Computed values

CoF2 (P42/mnm) by PBE -> E_form -1.72 eV/atom; vs measured: formation enthalpy -671.5 kJ/mol (tetragonal, 298 K)